Simulation summary

* bilayer of WSSe (S-W-Se from the bottom) on WSSe (Se-W-S from the bottom) sliding from AbA BcB to AbA CaC stacking, sites lettered from the bottom, anions in capitals: rev-vdW-DF2 (remark: not checked against measurements; sensitive to the choice of valence shells) shear domain wall energy γDW from the Frenkel-Kontorova model 1.002 eV/nm, tensile DW energy (FK model) 1.577 eV/nm, tensile domain wall thickness in the FK model 6.34 nm
* an antiparallel bilayer of PtSe2 sliding from AbC AcB to AbC BaC stacking, at +4% biaxial strain, sites lettered from the bottom, anions in capitals: r²SCAN+rVV10 (remark: not checked against measurements) shear domain wall energy γDW from the Frenkel-Kontorova model 0.992 eV/nm, tensile DW energy (FK model) 1.543 eV/nm, tensile domain wall thickness in the FK model 4.72 nm
* parallel-stacked bilayer WS2 along the AbA BcB → AbA CaC sliding path, under a vertical pressure of 2 GPa, sites lettered from the bottom, anions in capitals: rev-vdW-DF2 (remark: not checked against measurements; sensitive to the choice of valence shells) shear domain wall energy γDW from the Frenkel-Kontorova model 1.312 eV/nm, tensile DW energy (FK model) 2.084 eV/nm, tensile domain wall thickness in the FK model 5.03 nm
* parallel H-MoTe2 homobilayer along the lateral displacement pathway from AbA BcB to AbA CaC, under a vertical pressure of 1 GPa, sites lettered from the bottom, anions in capitals: r²SCAN+rVV10 (remark: not checked against measurements) shear domain wall energy γDW from the Frenkel-Kontorova model 1.008 eV/nm, tensile DW energy (FK model) 1.623 eV/nm, tensile domain wall thickness in the FK model 4.85 nm
* a parallel bilayer of MoS2 sliding from AbA BcB to AbA CaC stacking, under a vertical pressure of 4 GPa, sites lettered from the bottom, anions in capitals: optB86b-vdW (remark: not checked against measurements; sensitive to the choice of valence shells) shear domain wall energy γDW from the Frenkel-Kontorova model 1.473 eV/nm, tensile DW energy (FK model) 2.381 eV/nm, tensile domain wall thickness in the FK model 4.02 nm
* a parallel bilayer of BN sliding from Ab Bc to Ab Ca stacking, at +4% biaxial strain, sites lettered from the bottom, anions in capitals: DFT-LDA (remark: not checked against measurements) shear domain wall energy γDW from the Frenkel-Kontorova model 0.775 eV/nm, tensile DW energy (FK model) 1.174 eV/nm, tensile domain wall thickness in the FK model 9.02 nm
* α-In2Se3 homobilayer (both tetrahedrally coordinated sides at the interface) switching from AcBbA BcCaB to AcBbA CaAbC by interlayer sliding, under a vertical pressure of 0.5 GPa, sites lettered from the bottom, anions in capitals: optB86b-vdW (remark: not checked against measurements; a layer's own planes slip at some shifts, so it may keep its form only by symmetry; sensitive to the choice of valence shells) shear domain wall energy γDW from the Frenkel-Kontorova model 0.708 eV/nm, tensile DW energy (FK model) 1.287 eV/nm, tensile domain wall thickness in the FK model 5.48 nm
* parallel bilayer of MoSi2N4 sliding from AbBcBbA BcCaCcB to AbBcBbA CaAbAaC stacking, sites lettered from the bottom, anions in capitals: DFT-LDA (remark: not checked against measurements) shear domain wall energy γDW from the Frenkel-Kontorova model 1.423 eV/nm, tensile DW energy (FK model) 2.407 eV/nm, tensile domain wall thickness in the FK model 13.34 nm